When Ba2FeTaO6 [P4/mmm] is calculated with GGA-PBEsol (remark: not the ground state), the net magnetic moment is 0.40 μB per atom.

When C15 CaPt2 is calculated with rSCAN (remark: doubtful: it includes the strain energy of another functional's geometry), the formation energy is -0.98 eV per atom.